DFT results

Formula & System & Functional & Remark & Result \\
\hline
substrate-free Hf$_{0.5}$Zr$_{0.5}$O$_2$ film with a thickness of 4 cation layers, cut parallel to the (001) plane of the polar Pca21 crystal & polar axis c, Hf and Zr in alternate planes, with 2 × (O replaced by 2 F) on each face per 26 Å² cell, faces named by its polarization as cut & one-shot HSE06 on r²SCAN+rVV10 orbitals and geometries & not checked against measurements; the film left that phase as it relaxed, and what it became depends on the search; rough, as the bare film leaves this phase & E$_{sub}$ per substitution of 2 F for one O on the pristine slab, using HF and producing H$_2$O (negative when energetically favoured) -2.361 eV \\
a free-standing (001) film of 8 cation layers cut from polar orthorhombic (Pca21) ZrO2 & polar axis c, with 2 H2O taken up on each face per 27 Å² cell, faces named by its polarization as cut & LDA on r²SCAN+rVV10 geometries & the same calculation in r2SCAN+rVV10 missed its lab check; the film left that phase as it relaxed, and what it became depends on the search; rough, as the bare film leaves this phase & E$_{ads}$ per H$_2$O on the clean slab (negative if exothermic) -2.032 eV \\